Simulation summary

We ran PBE on InBN2 in R-3m and found that its m_e* is 0.75 m_e.
We ran PBE on Fe2SeTe in P-3m1 and found that its magnetic moment is 1.10 μ_B/atom.
We ran LDA on orthorhombic CaCeCuO4 in Aem2 (-0.5% biaxial strain in the (001) plane) and found that its longest Ca–neighbour distance in the first coordination sphere is 2.652 Å and its strain along the (001) plane normal is 0.465 %.
As measured, unstrained MnS (α, Fm-3m) has an ordered moment of 5 μB (for Mn, 4.2 K). We ran HSE06 on tetragonal MnS in I-4m2 (+2% biaxial strain in the (001) plane) and found that its maximum site-projected spin moment is 4.389 μ_B.